First-principles data

compound	system	method	remark	result
Ruddlesden-Popper phase Sr2TiO4	(001) film clamped to the lattice of SrRuO3, space group I4/mmm, the ideal Ruddlesden-Popper cell's axes a ≤ b, single domain at 0 K and fixed strain	DFT (LDA)	the same calculation in r2SCAN+rVV10 missed its lab check	permittivity between fields of ±1 MV/cm (normal to the film) 17.8; polarization induced by 1 MV/cm (normal to the film) 1.49 μC/cm²; energy density stored at 1 MV/cm (normal to the film) 0.74 J/cm³
hydroxylated monoclinic HfO2(-111), with 2.3 terminal OH and 2.3 bridging OH per nm²	band of the torsion of OH bonded to Hf (one mode per cell) at the reacting site before the step O-H* + ZnEt2 → O-ZnEt* + C2H6, 1.3 nm² cell	DFT-PBEsol	not checked against measurements	infrared intensity (per cell, field normal to the surface) 38 km/mol
Si0.5Ge0.5(100), with OH on each dimer's Si and H on its Ge, on alternate sides of the row	reaction Ge-H* + aniline → Ge-NHPh* + H2, 1.22 nm² periodic slab, gas held at 10 Pa	transition-state theory on ωB97M-V//r²SCAN+rVV10	r2SCAN+rVV10 missed its lab check on sticking probabilities; one random arrangement of the alloy; with estimated vibrations	log10 of the net rate per site in s⁻¹, ignoring competing reactions (150 °C) -14.0; log10 of the net rate per site in s⁻¹, ignoring competing reactions (250 °C) -11.6; log10 of the net rate per site in s⁻¹, ignoring competing reactions (350 °C) -10.0; log10 of the net rate per site in s⁻¹, ignoring competing reactions (450 °C) -8.8
amorphous In-Ga-Zn oxide (In:Ga:Zn = 10:1:1)	O atom (bonded to 3 In at 2.01 to 2.17 Å), defect-free, quenched sample 3	LAK on r²SCAN geometries	such values missed their lab check; a learned potential made the glass	quadrupole coupling C_Q of ¹⁷O 5.10 MHz
gaseous In(SH)	name: (sulfanyl)indium	ωB97X-D3(BJ)	-	Hirshfeld charge on the In atom 0.30 e; Hirshfeld charge on the sulfanyl ligand -0.30 e
amorphous Ga2O3	O atom (bonded to 3 Ga; 3.52 Å from the defect) (the higher in coupling of 2 such) at an O vacancy (charge +2; the missing O was bonded to 3 Ga; nearest metals Ga at 1.9 Å, Ga at 2.0 Å, Ga at 2.1 Å, Ga at 2.7 Å and Ga at 2.9 Å)	DFT-r2SCAN	such values missed their lab check; a learned potential made the glass	quadrupole coupling C_Q of ¹⁷O 5.83 MHz; field-gradient asymmetry η 0.53
dissociation of adsorbed SiH2N(C(CH3)(NCH(CH3)2))(CH(CH3)2) into adsorbed iPr-amd and adsorbed SiH2 on Co/Si-terminated CoSi2(110)	iPr-amd: N,N'-diisopropylacetamidinate	rev-vdW-DF2	the barrier may be too low, as DFT didn't follow the whole path	N-Si distance in the transition state (breaking bond) 2.25 Å; magnitude of the transition state's imaginary frequency (rigid slab) 121 cm-1; net Bader charge on the adsorbate in the transition state -0.43 e; zero-point correction to the forward barrier -0.04 eV
the (10-11) twin boundary in WC-type MoP	-	r²SCAN + Landauer transport	this method missed its lab check on pure metals' clean boundaries; may not be converged	specific resistance 1.45 fΩ m²; mean electron reflection probability 49.8 %; Landauer conductance per area 0.3439 ×10¹⁵ S/m²
antipolar orthorhombic (Pbca) Hf0.5Zr0.5O2 with Y on 6.25% of the cation sites and F on 3.12% of the anion sites	stress-free, one quasi-random Hf15Zr15Y2O62F2 cell	HSE06 on r²SCAN+rVV10 geometries	not checked against measurements	theoretical band gap (counting any defect levels) 5.7 eV
zinc blende GaN with In on 41.7% of the cation sites	stress-free, one quasi-random Ga28In20N48 cell	r²SCAN+rVV10	-	effective coordination number of Ga 4.0; mean bond length of Ga 1.962 Å; effective coordination number of In 4.0; mean bond length of In 2.138 Å; effective coordination number of N 3.8; mean bond length of N 2.015 Å
otherwise clean Si(001)-2×1, strained by −3.0% in its plane	reaction SiH2* → SiH* + H* (decomposition of an adsorbed fragment; the group's H moves to a surface Si atom that is two bonds from its site) bridging the two atoms of one dimer (Si and Si), 2.22 nm² cell	transition-state theory on rev-vdW-DF2//r²SCAN+rVV10	r2SCAN+rVV10 missed its lab check on barriers; the path was followed in a higher electronic state	log10 of the rate constant of crossing the barrier in s⁻¹ (400 °C) 6.0; log10 of the rate constant of crossing the barrier in s⁻¹ (600 °C) 7.6; log10 of the rate constant of crossing the barrier in s⁻¹ (800 °C) 8.6; log10 of the rate constant of crossing the barrier in s⁻¹ (1000 °C) 9.3
wurtzite AlN doped with 33.3% Gd on the cation sites	(0001) epitaxial film, biaxial strain of 0%, alloy modelled by one Al32Gd16N48 SQS, spatially uniform P reversal passing through hexagonal BN-like layers	HSE06 on r²SCAN+rVV10 geometries	not checked against measurements	switching barrier 368.4 meV per formula unit